According to PBE+D3(BJ), HfSSe (P2/m) (biaxial ε∥ = +3%, (100) plane) (remark: without LO-TO splitting) has a highest zone-center phonon frequency of 299 cm⁻¹.